DFT results

Crystal, System, Functional, Remark, Result
amorphous Ga2O3, "O vacancy holding one H (charge 0; as H on metal; the missing O was bonded to 4 Ga; nearest metals Ga at 1.7 Å, Ga at 2.2 Å, Ga at 2.2 Å, Ga at 2.3 Å and Ga at 3.4 Å)", HSE06 hybrid DFT, not checked against measurements; a learned potential made the glass, "relative energy referenced to the average of the two adjacent charge states (if positive, not stable at any Fermi level) 0.88 eV"
amorphous Ga-Zn-O with Ga:Zn = 1:2, "O vacancy (charge +1; the missing O was bonded to 2 Ga and 1 Zn; nearest metals Zn at 1.4 Å, Ga at 2.1 Å, Ga at 2.5 Å, Ga at 2.7 Å and Ga at 3.3 Å)", HSE06 hybrid DFT, not checked against measurements; a learned potential made the glass, "relative energy referenced to the average of the two adjacent charge states (if positive, not stable at any Fermi level) 1.13 eV"
non-crystalline In–Ga–Zn oxide with [In]:[Ga]:[Zn] = 3:1:2, "O vacancy with one H 2.7 Å away (charge 0; as H on metal; the missing O was bonded to 1 In, 1 Ga and 2 Zn; the metals nearest to the vacant site are Ga at 1.7 Å, In at 2.0 Å, Zn at 2.8 Å, Zn at 3.0 Å and Zn at 3.0 Å)", HSE06 hybrid DFT, not checked against measurements; a learned potential made the glass; it may ionize in a larger cell, "relative energy referenced to the average of the two adjacent charge states (if positive, not stable at any Fermi level) 1.05 eV"
amorphous In-Zn-O with In:Zn = 1:1, "interstitial H (charge 0; as H on metal; nearest metals Zn at 1.8 Å, Zn at 1.8 Å, Zn at 2.9 Å, Zn at 3.1 Å and In at 3.6 Å)", HSE06 hybrid DFT, not checked against measurements; a learned potential made the glass, "−U/2 with U = E(q+1) + E(q−1) − 2E(q), positive if this form is never stable, counting only the hydride at -1 2.07 eV"
amorphous In-Zn oxide (In:Zn = 2:1), "O vacancy holding one H (charge 0; as H on metal; the missing O was bonded to 2 In and 2 Zn; nearest metals Zn at 1.8 Å, Zn at 2.1 Å, In at 2.5 Å, In at 2.8 Å and In at 3.1 Å)", HSE06 hybrid DFT, not checked against measurements; a learned potential made the glass; it may ionize in a larger cell, "relative energy referenced to the average of the two adjacent charge states (if positive, not stable at any Fermi level) 1.82 eV"
non-crystalline In–Ga–Zn oxide with [In]:[Ga]:[Zn] = 2:1:1, "O vacancy with one H 2.3 Å away (charge 0; as H on metal; the missing O was bonded to 4 In; the metals nearest to the vacant site are In at 1.9 Å, In at 2.3 Å, In at 2.6 Å, In at 2.8 Å and In at 3.5 Å)", HSE06 hybrid DFT, not checked against measurements; a learned potential made the glass, "relative energy referenced to the average of the two adjacent charge states (if positive, not stable at any Fermi level) 1.07 eV"
"InGaZnO4 (amorphous, low density, 5.24 g/cm³)", "interstitial H (charge 0; as H on metal; nearest metals Zn at 1.7 Å, Zn at 2.3 Å, Zn at 2.9 Å, Ga at 3.1 Å and In at 3.4 Å)", HSE06 hybrid DFT, not checked against measurements; a learned potential made the glass, "−U/2 with U = E(q+1) + E(q−1) − 2E(q), positive if this form is never stable, counting only the hydride at -1 1.91 eV"
amorphous In-Ga-Zn oxide (In:Ga:Zn = 2:1:3), "interstitial H (charge 0; as H on metal; nearest metals Zn at 1.7 Å, Zn at 1.7 Å, Zn at 2.6 Å, Zn at 2.8 Å and Zn at 3.1 Å)", HSE06 hybrid DFT, not checked against measurements; a learned potential made the glass, "−U/2 with U = E(q+1) + E(q−1) − 2E(q), positive if this form is never stable, counting only the hydride at -1 2.55 eV"